DFT results

non-polar orthorhombic (Pbcn) ZrO2 with Sc on 6.25% of the cation sites and Ta on 6.25% of the cation sites, stress-free, one quasi-random Zr28Sc2Ta2O64 cell; HSE06 on r2SCAN+rVV10 geometries (remark: not checked against measurements); calculated band gap (counting any defect levels): 5.8 eV
planar-constrained hexagonal h-GaN with 8.33% of the cations replaced by Sc, Ga44Sc4N48 SQS supercell, one configuration, coherent with wurtzite (0001) at +1% biaxial strain; HSE06 on r2SCAN+rVV10 geometries (remark: this method missed its lab check); calculated band gap (counting any defect levels): 3.1 eV
layered hexagonal (held flat) AlN with Yb on 4.17% of the cation sites, stress-free, one quasi-random Al46Yb2N48 cell; HSE06 on r2SCAN+rVV10 geometries (remark: this method missed its lab check; 4f levels left out); calculated band gap (counting any defect levels): 4.5 eV
perovskite SrHfO3 with 1 Sc substituting for Hf and 1 H interstitial per 8 formula units, lowest-energy configuration found, zero stress, space group P1; DFT (PBEsol) (remark: not checked against measurements); calculated band gap: 4.1 eV
the 180° domain wall on (010) in polar orthorhombic (Pca21) HfO2, with the tetragonal pattern kept and the polar layers in register, strained across the polar axis by 0% along a and +3% along b; HSE06 on r2SCAN+rVV10 geometries (remark: not checked against measurements); calculated band gap (of a single domain, on the supercell's k-mesh): 6.0 eV; calculated band gap (with the walls, on the supercell's k-mesh): 5.9 eV; valence band edge relative to a single domain's: 0.18 eV; conduction band edge relative to a single domain's: 0.00 eV
anatase TiO2 with 4 F for O and 1 Ti vacancy in 16 formula units, lowest arrangement found, stress-free, space group C2; DFT (PBEsol) (remark: not checked against measurements); calculated band gap: 2.2 eV
wurtzite AlN with Zn on 12.5% of the cation sites and Hf on 12.5% of the cation sites, stress-free, one quasi-random Al36Zn6Hf6N48 cell; DFT-LDA (remark: the same calculation in HSE06 missed its lab check); calculated band gap (counting any defect levels): 1.9 eV
α-PbO2-type TiO2 with 2 La for Ti and 1 W for Ti in 8 formula units, lowest arrangement found, stress-free, space group C2; HSE06 on r2SCAN+rVV10 geometries (remark: not checked against measurements; the α-PbO2-type cell is partly reconstructed; the α-PbO2-type cell's phonons weren't tested); calculated band gap: 4.1 eV
m-phase Hf0.5Zr0.5O2 (P21/c) with a germanium content of 18.8% of all cations, unstressed, disorder represented by a single Hf13Zr13Ge6O64 quasirandom cell; HSE06 on r2SCAN+rVV10 geometries (remark: not checked against measurements; the monoclinic phase is strongly distorted); calculated band gap (counting any defect levels): 5.2 eV
perovskite-structured SrTiO3, pseudomorphic (110) layer, biaxial strain ε_∥ = -0.5%, sp. gr. Cm; HSE06 on r2SCAN+rVV10 geometries (remark: not checked against measurements; its symmetry isn't settled); calculated band gap: 3.5 eV
wurtzite AlN co-doped with Zn (25% of cation sites) and Zr (25% of cation sites), zero pressure, single Al24Zn12Zr12N48 SQS realization, lowest switching path found with all atoms free to move independently, 48 f.u.; HSE06 on r2SCAN+rVV10 geometries; calculated band gap (at the transition state): 2.8 eV
antipolar orthorhombic (Pbca) HfO2 with W on 6.25% of the cation sites and compensating vacancies on 3.12% of the cation sites, stress-free, one quasi-random Hf29W2O64 cell; DFT (PBEsol) (remark: not checked against measurements); calculated band gap (counting any defect levels): 2.6 eV
polar Pca2₁ phase of ZrO2 with 3.12 cat.% Mg and compensating vacancies on 1.56% of O sites, uniform switching with polar-spacer interchange, (111) film, ε_biax = 0%, one quasirandom Zr31MgO63 cell; HSE06 on r2SCAN+rVV10 geometries; calculated band gap (at the transition state): 5.4 eV
polar orthorhombic (Pca21) ZrO2 with Gd on 6.25% of the cation sites, Ti on 3.12% of the cation sites and compensating vacancies on 1.56% of the O sites, stress-free, one quasi-random Zr29Gd2TiO63 cell; r2SCAN+rVV10 (remark: not checked against measurements; 4f levels left out); calculated band gap (counting any defect levels): 3.1 eV
wurtzite AlN co-doped with Ca (16.7% of cation sites) and Hf (16.7% of cation sites), (0001) film, 0% biaxial strain, one Al32Ca8Hf8N48 SQS; HSE06 on r2SCAN+rVV10 geometries (remark: this method missed its lab check); calculated band gap (counting any defect levels): 2.9 eV
charge-compensated La/Ti co-doped polar orthorhombic Hf0.5Zr0.5O2 (Pca2_1) with La on 6.25% and Ti on 3.12% of cation sites and vacancies on 1.56% of O sites, unstressed, disorder represented by a single Zr15Hf14La2TiO63 quasirandom cell; HSE06 on r2SCAN+rVV10 geometries (remark: not checked against measurements); calculated band gap (counting any defect levels): 4.7 eV